First-principles data

Within DFT (PBEsol), the V<sub>Hf</sub><sup>0</sup> defect in a sheet of HfS<sub>2</sub> (36-atom simulation cell) is found to have a thickness t measured between outermost atomic centres of 2.924 Å, a mean outward relaxation of the nearest neighbours around the defect of -0.093 Å and a maximum host-atom displacement of 0.114 Å.
Within DFT (PBE), the Ti<sub>Hf</sub><sup>0</sup> defect in a sheet of ordered Hf<sub>0.75</sub>Ti<sub>0.25</sub>Se<sub>2</sub> (36-atom simulation cell) is found to have a thickness t measured between outermost atomic centres of 3.183 Å, a mean outward relaxation of the nearest neighbours around the defect of -0.080 Å and a maximum host-atom displacement of 0.082 Å.
The Pt<sub>Te</sub><sup>0</sup> defect in a sheet of ordered PtSe<sub>1.5</sub>Te<sub>0.5</sub> (24-atom simulation cell) was studied in DFT (PBEsol), where its thickness t measured between outermost atomic centres equals 7.487 Å, its mean outward relaxation of the nearest neighbours around the defect equals -0.092 Å and its maximum host-atom displacement equals 0.188 Å.
Within DFT (PBE), the V<sub>W</sub><sup>0</sup> defect in a sheet of WS<sub>2</sub> (36-atom simulation cell) is found to have a thickness t measured between outermost atomic centres of 3.155 Å, a mean outward relaxation of the nearest neighbours around the defect of 0.062 Å and a maximum host-atom displacement of 0.077 Å.
Within DFT (PBEsol), the Sb<sub>S</sub> defect in a sheet of Nb<sub>2</sub>CS<sub>2</sub> (25% Sb doping) is found to have a thickness t measured between outermost atomic centres of 6.224 Å, a doped-site bond distance d<sub>avg</sub>, averaged over the 3 nearest neighbours of 2.941 Å and a relative variation of the area per atom of -0.570 %.
Ge substituting for As (site 2 of 3) in a sheet of Si2AsP (16.7% Ge) was studied in DFT (PBE), where its thickness t measured between outermost atomic centres equals 4.820 Å and its relative variation of the area per atom equals -1.174 %.
Within DFT (PBEsol), the As<sub>Te</sub> defect (6-fold site) in a sheet of Sb<sub>2</sub>SeTe<sub>2</sub> (7.14% As doping) is found to have a thickness t measured between outermost atomic centres of 7.267 Å, a doped-site bond distance d<sub>avg</sub>, averaged over the 6 nearest neighbours of 2.945 Å and a relative variation of the area per atom of -0.796 %.
The Sb<sub>Sn</sub> defect in a sheet of SnO (25% Sb doping) was studied in DFT (PBEsol), where its thickness t measured between outermost atomic centres equals 2.469 Å.